Computed values

r²SCAN gives La2Sc3 (space group R-3m) a lattice constant a of 3.478 angstrom, a unit cell dimension c of 41.39 angstrom, a ρ of 4.740 g/cm³, a mean nearest-neighbor separation of 3.352 angstrom and a shortest nearest-neighbor distance of 3.217 angstrom.